Computed values

CoSi2 [Fm-3m], randomly placed Sn atoms on Si sites, 5.8 per 100 lattice sites, or 9% of the Si sites
functional: PBEsol
electronic density of states at the Fermi energy, N(EF): 0.34 states/(eV atom)

a-InGaO (In:Ga = 1:1), In atom (with a share of the trapped electrons; neighbours O at 2.13, 2.19 and 2.28 Å; nearest metal Ga at 3.42 Å; 2.4 Å from the defect) at interstitial H (charge -1; as a hydroxyl; nearest metals In at 2.4 Å, Ga at 2.4 Å, Ga at 2.5 Å, Ga at 2.8 Å and Ga at 3.1 Å)
functional: HSE06 on r²SCAN geometries
remark: such values missed their lab check, which had only other elements; a learned potential made the glass; it may ionize in a larger cell; metals trap two of the electrons, and in HSE06 such forms are almost never as stable as charge +1
indium-115 quadrupolar coupling C_Q: -316 MHz
electric-field-gradient (EFG) asymmetry η: 0.21

tetragonal HfSiO4 [I4_1/amd], Sb interstitial defect, in the lowest form on its migration path
functional: HSE06
remark: a rival form or path lies close; not checked against measurements
algebraically smallest eigenvalue of Pij, the elastic dipole tensor, in the -1 charge state with EF at the valence-band edge (positive if the crystal expands): 12.4 eV
intermediate principal value of the elastic dipole tensor (positive = expansive) for charge state -1, Fermi level at the VBM: 35.5 eV
highest principal component of the elastic dipole tensor, P_max (charge state -1, Fermi level at the valence band maximum, positive for expansion of the host): 56.5 eV

cubic Cu2O [Pn-3m], N–N complex (N_O–N_O), in its lowest form at each charge
functional: HSE06
remark: not checked against measurements
relaxation volume ΔV_rel of the -1 charge state, Fermi energy at the valence band edge: -4.2 Å³
relaxation volume at charge -1, Fermi level at the bottom of the conduction band: -8.0 Å³

gas-phase oxidative addition of CH4 to IrCl(CO)2 to form IrH(CH3)Cl(CO)2
functional: PW6B95-D3(BJ)//ωB97X-D3(BJ)
remark: the same calculation in ωB97M-V missed its lab check on transition metals' reaction enthalpies
H(products) − H(reactants) at 298 K: 10.7 kJ mol⁻¹

reaction Rh(cyclo[CH2CH2CHCHCH2CHCHCH])(acac)* → Rh(acac)* + cyclo[CH2CH2CHCHCH2CHCHCH]* on Rh(100), acac: acetylacetonate
functional: optB88-vdW//rev-vdW-DF2
remark: the same calculation in rev-vdW-DF2 missed its lab check; only an estimate, as no saddle converged
forward barrier Ea,fwd, referenced to the adsorbed reactant: 1.10 eV

the gas-phase ion-pair formation e⁻ + WOF4(AsH3) → WOF3(AsH3)⁺ + F⁻ + e⁻
functional: CCSD(T)//ωB97X-D3(BJ)
remark: not checked against measurements; some of this molecule's thresholds have a large triples correction
thermochemical reaction threshold ΔE(0 K): 9.29 eV

formation of SiCl(CH2)(CH3)2 and CHF3 from SiCl(CH3)3 and CF3 via gas-phase abstraction
functional: transition-state theory with Eckart tunneling on ωB97M-V//ωB97X-D3(BJ)
log10 of the per-collision reaction probability at 100 °C in the high-pressure limit: -8.6
log10 of the per-collision reaction probability at 200 °C in the high-pressure limit: -7.9
log10 of the per-collision reaction probability at 300 °C in the high-pressure limit: -7.4
log10 of the per-collision reaction probability at 400 °C in the high-pressure limit: -7.0

MoN [Pnma], Cl trapped at a vacancy of Mo
functional: r2SCAN
remark: not checked against measurements; the small cell strains the interstitial, raising its energy
log10 of the vacancy-to-host-atom ratio at which half of the chlorine is trapped at 100 °C: -29.1
log10 of the vacancy-to-host-atom ratio at which half of the chlorine is trapped at 400 °C: -16.3
log10 of the vacancy-to-host-atom ratio at which half of the chlorine is trapped at 800 °C: -10.4

zinc-blende GaP [F-43m], Cu on Ga's site, charge 0, spin 1, about C3v symmetry
functional: DD-PBE0 on HSE06 geometries
remark: sensitive to the k-mesh
total copper spin population: 0.35 electrons
total gallium spin population: 0.20 electrons
total phosphorus spin population: 1.45 electrons

hexagonal WS2 [P6_3/mmc], 2H polytype, in tension along [2-1-10], other stresses relaxed
functional: r²SCAN+rVV10
remark: the structure may change to another form before the highest stress
bond distance r_W–S (bond with the largest elongation, ε_tensile = 15.3%): 2.496 Å
bond distance r_W–S (bond with the largest elongation, ε_tensile = 15.6%): 2.498 Å
bond distance r_W–S (bond with the largest elongation, ε_tensile = 15.9%): 2.500 Å
bond distance r_W–S (bond with the largest elongation, ε_tensile = 16.2%): 2.500 Å
bond distance r_W–S (bond with the largest elongation, ε_tensile = 16.6%): 2.503 Å
bond distance r_W–S (bond with the largest elongation, ε_tensile = 16.9%): 2.504 Å

the gas-phase abstraction Ta(CH3O)5 + F → Ta(CH3O)4(HCHO) + HF
functional: transition-state theory with Eckart tunneling on r²SCAN-D4//ωB97X-D3(BJ)
remark: not checked against measurements; in ωB97M-V at 300 °C it's limited by collisions, so only an upper bound; overstated, as the saddle lies below the reactants
log10 of the high-pressure-limit rate constant (cm³ molecule⁻¹ s⁻¹) at 100 °C: -9.3
log10 of the high-pressure-limit rate constant (cm³ molecule⁻¹ s⁻¹) at 200 °C: -9.2
log10 of the high-pressure-limit rate constant (cm³ molecule⁻¹ s⁻¹) at 300 °C: -9.2
log10 of the high-pressure-limit rate constant (cm³ molecule⁻¹ s⁻¹) at 400 °C: -9.2

wurtzite GaN [P6_3mc], Ga-site Sr, charge +1, spin 1, about Cs symmetry, nucleus: Ga with 4 N at 1.91 to 1.99 Å, 1.99 Å from the atom with the most spin, mean of 2 alike
functional: DD-PBE0 on HSE06 geometries
⁶⁹Ga quadrupolar coupling constant CQ: 25.3 MHz
site spin magnetisation (Voronoi-cell integration): -0.004 electrons

InAl3P4 [P-43m], Sc on Al's site, an ordered alloy, with the pure elements as reservoirs
functional: r²SCAN with HSE06 band edges
remark: not checked against measurements
ΔHf (EF = E_VBM + Eg/2): -0.47 eV
defect charge state q (EF at midgap): 0.00 e

ligand substitution [Rh(H2O)6]³⁺ + C5H7O2⁻ → [Rh(C5H7O2)(H2O)4]²⁺ + 2 H2O in water, ligand, in any protonation state: acetylacetonate
functional: ωB97M-V/SMD//B3LYP-D4 with no outer waters
remark: this method missed its lab check; the method's mean absolute error on like measurements is 9.3 log units
log10 of the association constant at 25 °C: 29.4
standard reaction Gibbs energy at 25 °C: -167.8 kJ mol⁻¹

a free-standing (010) film of 2 cation layers cut from polar orthorhombic (Pca21) Hf0.5Zr0.5O2, polar axis c, Hf and Zr in alternate planes, with 2 H2O taken up on each face per 27 Å² cell
functional: r²SCAN+rVV10
remark: this method missed its lab check
specific surface energy (mean of both faces, relative to the crystal and free H2O at 0 K): -0.1 J/m^2